Computed values

dissociation of H from adsorbed SiHOC(CH3)(CHC(CH3)(O)), leaving SiOC(CH3)(CHC(CH3)(O))* with H* also adsorbed, at Mo(111) by RPBE//rev-vdW-DF2 (remark: not checked against measurements) -> reaction energy for separately adsorbed reactants and products -0.26 eV
the reaction Ir(CH2CHCHCH2)(Cp)* + O* → Ir(cyclo[CCHCHCHCH])(CH2CHCHCH2)* + OH* on Ir(111) by rev-vdW-DF2 (remark: this method puts whole depositions too far uphill) -> reaction energy for separately adsorbed reactants and products -2.87 eV
bare TiN(100) surface, reaction Mo(NtBu)2(NMe2)2 → Mo(NtBu)2(NMe2)* + NMe2* (Mo(NtBu)2(NMe2)2 = bis(tert-butylimido)bis(dimethylamido)molybdenum) at a full inhibitor layer of butanal (bound by butanal → C4H7O* + ½ H2; 5.6 per nm²), less one molecule per cell,, supercell area of 1.78 nm² by r²SCAN+rVV10 (remark: not checked against measurements; a product has no bond to the surface, and might desorb) -> reaction energy with the products still adsorbed, referenced to the separated reactants 0.19 eV
methyl-functionalized amorphous SiO2 (model of SiOCH) with 2.8 Si-CH3/nm² and 1.4 OH/nm², reaction Ru(dmbd)(CO)3 → Ru(dmbd)(CO)2* + CO (Ru(dmbd)(CO)3 = tricarbonyl(2,3-dimethylbutadiene)ruthenium) at a full inhibitor layer of (dimethylamino)trimethylsilane (bound by SiMe3(NMe2) + H* → SiC3H9* + C2H7N; 0.7 per nm²), supercell area of 1.45 nm² by optB88-vdW//r²SCAN+rVV10 (remark: not checked against measurements; a product has no bond to the surface, and might desorb; one patch of a glass that a learned potential made; the slab may have a lower form) -> reaction energy with the products still adsorbed, referenced to the separated reactants 0.78 eV, reaction energy including product desorption, relative to the separated reactants 1.00 eV
W(CH3)2* → W(CH3)* + CH3* on Si-terminated tetragonal WSi2(112) by r²SCAN+rVV10//rev-vdW-DF2 (remark: this method puts whole depositions too far uphill) -> reaction energy for separately adsorbed reactants and products -0.51 eV
reaction Ru(tmm)(CO)3* + O* → Ru(CH2C(CH)CH2)(CO)3* + OH* on Ru(10-11), tmm: trimethylenemethane by rev-vdW-DF2 (remark: this method puts whole depositions too far uphill) -> reaction energy for separately adsorbed reactants and products -0.15 eV
surface reaction RhO(CH2CHCH2)_ads → Rh(CH2CHCH2)_ads + O_ads on single-crystal Rh(111) by RPBE//rev-vdW-DF2 (remark: this method puts whole depositions too far uphill) -> reaction energy for separately adsorbed reactants and products -0.14 eV
surface reaction chain-C6(ads) → CCCC(ads) + C2(ads) on the (110) surface of NiAl terminated by Al and Ni, chain-C6: a chain of bare carbon atoms by optB88-vdW//rev-vdW-DF2 (remark: not checked against measurements) -> reaction energy for separately adsorbed reactants and products 0.13 eV
β-Si3N4(0001) surface with 6.0 NH2 groups and 6.0 NH groups per nm², etch step (*N)2(*NH)SiCl + H2O(g) → (*N)2SiCl(OH)···*NH2 (H2O adding across the Si-N back bond (to *NH)), in-plane cell area of 1.50 nm² by HSE06-D3(BJ)//r²SCAN+rVV10 with a CCSD(T) cluster correction (remark: not checked against measurements; other bonds change too; the product isn't quite the equation's) -> product energy minus the sum of the isolated reactant energies -0.94 eV
the reaction Ru(tmm)(CO)3* → Ru(tmm)(CO)2* + CO* on Al-terminated RuAl(100), tmm: trimethylenemethane by rev-vdW-DF2 (remark: this method puts whole depositions too far uphill; a bond is so stretched that an adsorbate may be little more than its pieces) -> reaction energy for separately adsorbed reactants and products -1.54 eV
amorphous HfO2 with 6.7 OH per nm², reaction Hf(NMe2)4 → HfC8H24N4(H)* (in which the surface's O-H bond parts, with what it took from the surface in brackets; Hf(NMe2)4 = tetrakis(dimethylamido)hafnium) at a full inhibitor layer of methoxytrimethylsilane (bound by SiMe3(OMe) + H* → SiC3H9* + CH4O; 2.5 per nm²), less one molecule per cell,, 1.19 nm² cell by optB88-vdW//r²SCAN+rVV10 (remark: not checked against measurements; one patch of a glass that a learned potential made) -> reaction energy with the products still adsorbed, referenced to the separated reactants -1.66 eV
a-SiCN:H with 39 at.% H (modeled as Si36N22C28H54), reaction Si-H + NH3 → Si-NH2 + H2 of one molecule with one Si-H bond, typical-bond average, N = 3 by PBE0-D3(BJ) on r²SCAN+rVV10 geometries (remark: the same calculation in r2SCAN+rVV10 missed its lab check on reaction energies; the glass is a bond-switching model; at some sites it includes a lasting rearrangement of the glass) -> E(reacted glass) + E(gas-phase by-product) − E(pristine glass) − E(gas-phase reactant) -0.34 eV